Simulation summary

## Ca2Pt4P3 (I-4m2)
DFT-r2SCAN results
remark: elastically unstable
C11: 197 GPa
C12: 90.0 GPa
C13: 108 GPa
C33: 231 GPa
C44: 37.6 GPa
C66: -1.5 GPa

## Ba12CaAu6 (Im-3)
DFT-r2SCAN results
distance between nearest gold atoms: 2.96 angstrom
minimum barium–gold bond distance d_min: 3.24 angstrom
minimum barium–calcium bond distance d_min: 4.40 angstrom

## Ba₆Po₅Se (C2/m)
r2SCAN+rVV10 results
E_above_hull: 16 meV per atom
E_coh: 4.29 eV/atom
ρ_calc: 6.13 g cm⁻³
spin-orbit-corrected formation energy per atom: -1.855 eV/atom

## Mn-Ni compound Mn₂Ni (Pnma)
DFT-r2SCAN results
C11: 222 GPa
C12: 94.2 GPa
C13: 42.3 GPa
C22: 160 GPa
C23: 65.3 GPa
C33: 247 GPa